First-principles data

| compound | symmetry | method | remark | result |
|---|---|---|---|---|
| ScPt5As | P4/mmm, #123 | r²SCAN | - | density of states within about 0.2 eV of the Fermi level 0.206 states/eV per atom; shear modulus (Hill average) 76.74 GPa; Young's modulus (Hill average) 204.9 GPa; elastic constant C11 296.3 GPa; elastic constant C12 172.6 GPa; elastic constant C13 159.1 GPa |
| ordered CdSn0.5Ge0.5P1.5As0.5 | Cm, #8 | OFR2 | doubtful: it includes the strain energy of another functional's geometry | energy relative to the P1 order 39.67 meV/atom |